1T-rhodium ditelluride [P-3m1] by PBE (remark: without LO-TO splitting) => highest phonon wavenumber at q = 0 (without LO–TO splitting) 181 cm-1
orthorhombic Nb2S3Te [Pmn21] by r2SCAN+D3(BJ) => cell volume per atom 21.6 Å³/atom
h-boron nitride [P63/mmc], uniaxially strained by +0.8% along [11-20] by GFN1-xTB (tight binding) => electron band mass 0.72 m0
YAl2N3 [Cmc21], -2% uniaxial strain along [010] by PBE => calculated band gap E_g 2.22 eV